We ran HISS on a vacant O site with NH introduced, near the interface of amorphous HfO<sub>2</sub> on amorphous InGa<sub>3</sub>Zn<sub>2</sub>O<sub>8</sub> (0.2 Å from interface 1 on the amorphous HfO<sub>2</sub> side) (remark: one site in one model; includes a wider rearrangement of the stack; a lower structure may be missing; the passivant doesn't stay bonded at the defect; not checked against measurements) and found that its passivation reaction energy (negative if exothermic) exchanging atoms with N2 molecules and H2 molecules (Fermi level at mid-gap of amorphous InGa3Zn2O8) is -2.04 eV and its passivation reaction energy (negative if exothermic) from NH3, releasing H2 (Fermi level at mid-gap of amorphous InGa3Zn2O8) is -0.81 eV. We ran HISS on an O vacancy with added NH near the interface of SiO2 on relaxed Si0.25Ge0.75(001) (0.0 Å from interface 1 on the amorphous SiO<sub>2</sub> side) (remark: one site in one model; not checked against measurements) and found that its passivation reaction energy (negative if exothermic) exchanging atoms with N2 molecules and H2 molecules (Fermi level at mid-gap of Si0.25Ge0.75) is -1.95 eV and its passivation reaction energy (negative if exothermic) from NH3, releasing H2 (Fermi level at mid-gap of Si0.25Ge0.75) is -0.73 eV. We ran HISS on a Si dangling bond (backed by one Ge, one O and one Si) with added NH2 near the interface of HfO2/SiO2 on Si0.5Ge0.5(001) strained to Si (distance into Si<sub>0.5</sub>Ge<sub>0.5</sub> from interface 1: 0.6 Å (upper (001) face of Si<sub>0.5</sub>Ge<sub>0.5</sub>, SiO<sub>2</sub> overlayer)) (remark: one site in one model; the site was built around H, so may be tight; a lower structure may be missing; not checked against measurements) and found that its passivation reaction energy (negative if exothermic) exchanging atoms with N2 molecules and H2 molecules (Fermi level at mid-gap of Si0.5Ge0.5) is -2.63 eV and its passivation reaction energy (negative if exothermic) from NH3, releasing 1/2 H2 (Fermi level at mid-gap of Si0.5Ge0.5) is -1.41 eV. We ran HISS on a vacant O site with NH introduced, near the interface of amorphous HfO<sub>2</sub> on amorphous In<sub>2</sub>O<sub>3</sub> (0.6 Å from interface 1 on the amorphous In<sub>2</sub>O<sub>3</sub> side) (remark: one site in one model; a lower state of another sort isn't counted; a lower structure may be missing; the passivant doesn't stay bonded at the defect; the defect moves or rebonds away from this site; includes a wider rearrangement of the stack; not checked against measurements) and found that its passivation reaction energy (negative if exothermic) exchanging atoms with N2 molecules and H2 molecules (Fermi level at mid-gap of amorphous In2O3) is -1.27 eV and its passivation reaction energy (negative if exothermic) from NH3, releasing H2 (Fermi level at mid-gap of amorphous In2O3) is -0.04 eV.